r2SCAN on r2SCAN+rVV10 geometries gives a surface Mo atom (bonded to 10 Mo, and to 2 C of the adsorbate; level with the adsorbate-free surface's top heavy atom; one of 2 alike) beside intact adsorbed pyrrole on bare Mo(110) (coverage 0.89 per nm²) a Bader charge of Mo (ground state) of 0.26 e and a Bader charge of Mo (with the core hole, counting its charge) of -0.21 e.

HSE06 gives potassium diffusing interstitially in α-quartz SiO₂ (space group P3₂21) (path: the lowest for long-range travel along one line, charge +1) (remark: depends on the cell's size; not checked against measurements) a lowest principal value of the saddle's elastic dipole less the ground state's orientation average (positive if it expands the crystal) of -3.2 eV, a middle principal value of the saddle's elastic dipole less the ground state's orientation average (positive if it expands the crystal) of 0.3 eV and a highest principal value of the saddle's elastic dipole less the ground state's orientation average (positive if it expands the crystal) of 3.9 eV.

LDA predicts that a Ruddlesden-Popper Sr₂TiO₄ supercell (4 f.u.) in which Hf replaces 2 of the Ti atoms (lowest arrangement found, stress-free, space group P21/c, the ideal Ruddlesden-Popper cell's axes a ≤ b) (remark: the same calculation in r2SCAN+rVV10 missed its lab check) has a soft-mode frequency along a of 146 cm-1, a soft-mode frequency along b of 146 cm-1, a soft-mode frequency along c of 225 cm-1, a soft-mode share of the ionic permittivity along a of 0.16, a soft-mode share of the ionic permittivity along b of 0.16 and a soft-mode share of the ionic permittivity along c of 0.12.

PBEsol ΔSCF on r2SCAN+rVV10 geometries gives a surface N atom (bonded to H and Si, and to W of the adsorbate; accepting an H bond from N, donating an H bond to N; level with the adsorbate-free surface's top heavy atom) beside the adsorbed product of the step N-H* + W(NtBu)2(NMe2)2 → N-W(NtBu)2(NMe2)* + HNMe2 on β-Si₃N₄(0001) slab terminated by 6.0 NH₂ and 6.0 NH per square nanometer of surface (surface coverage 0.67 nm⁻²) (remark: its lab check passed, but had no case like this; the product may have lower forms) a core-level N 1s binding energy (from the vacuum level of the adsorbate-free surface, calibrated to one measured line) of 401.01 eV and a core-level N 1s binding-energy shift (relative to the substrate's own line) of 0.46 eV.

BEEF-vdW on rescaled rev-vdW-DF2 geometries gives copper substituted for one ruthenium atom 0.2 Å beneath the CsCl-type RuSi(110) surface terminated by both ruthenium and silicon (remark: the same calculation in rev-vdW-DF2 missed its lab check on pure metals) a substitution energy (Cu taken from solid Cu, Ru returned to solid Ru) of 1.06 eV and a segregation energy (from the like site 4.2 Å deep, negative if this site is favored) of -1.22 eV.

HSE06-D3//r2SCAN+rVV10 predicts that B₂H₆ on an unpassivated Si(100) wafer surface, p(2×2) with buckled dimers (adsorbed without dissociation, 0.85/nm²) (remark: the same calculation in r2SCAN+rVV10 missed its lab check; at best metastable, as a reacted form is lower in r2SCAN+rVV10) has an adsorption energy (negative if bound) of -0.50 eV.

r2SCAN+rVV10 gives a freestanding HfO₂ membrane with (001) faces and 6 cation layers, derived from the polar oIII polymorph (Pca2_1) (polarization along c, 1 Cl⁻ adsorbed on the positive surface and 1 H⁺ on the negative surface per 26 Å² cell) (remark: not checked against measurements) a spacing between cation layers 1 and 2 (counted from the polarization's positive face) of 2.352 Å, a spacing between cation layers 2 and 3 (counted from the polarization's positive face) of 2.493 Å, a spacing between cation layers 3 and 4 (counted from the polarization's positive face) of 2.502 Å, a spacing between cation layers 4 and 5 (counted from the polarization's positive face) of 2.529 Å and a spacing between cation layers 5 and 6 (counted from the polarization's positive face) of 2.487 Å.

GGA-PBEsol gives wurtzite ZnO with Ca on 25% of the cation sites ((0001) film at -3% biaxial strain, one quasi-random Zn36Ca12O48 cell, single domain) (remark: not checked against measurements) a piezoelectric constant e33 of 1.09 C/m², a piezoelectric constant e31 of -0.71 C/m², a piezoelectric constant e15 of -0.60 C/m² and a piezoelectric constant e31,f of a clamped film of -1.30 C/m².